## Ag14Mn2Se9 in P-3
DFT (r2SCAN) results
mean atomic volume: 23 Å³/atom

## CrRhO4 in P21/c
r²SCAN+U results
mean atomic volume: 10 Å³/atom